Computed values

1. GaAl5As6 (Pmm2), neutral H interstitial, 24-atom cell, from the pure elements: PBEsol formation energy 1.56 eV
2. Ta2BP (P63/mmc), neutral P interstitial, 32-atom cell, from the pure elements: r²SCAN-L (remark: doubtful: it includes the strain energy of another functional's geometry) formation energy 3.90 eV
3. C4Hf2NbTi (P2/m, monoclinic), neutral H_i, 32-atom supercell, referenced to the pure elements: r²SCAN formation energy 1.25 eV
4. HfO9Sr3V2 (P-3m1, trigonal), neutral Vac_Sr (site 1 of 2), 30-atom supercell, referenced to the pure elements: r²SCAN formation energy 6.16 eV
5. C2MoSi (R3m, rhombohedral), neutral Si_i, 28-atom supercell, referenced to the pure elements: SevenNet-0 (machine-learned potential) formation energy -0.40 eV
6. Al5Ga2InN8 (Pmm2, orthorhombic), neutral V_N (site 2 of 6), 32-atom supercell, referenced to the pure elements: SevenNet-l3i5 (machine-learned potential) formation energy 3.28 eV
7. As3GaIn6P4 (Cm, monoclinic), neutral V_As (next to 1 Ga and 3 In), 42-atom supercell, referenced to the pure elements: r²SCAN formation energy 2.75 eV
8. AgPd3Ti2 (P4/mmm, tetragonal), neutral He_i, 24-atom supercell, referenced to the pure elements: PBEsol formation energy 3.37 eV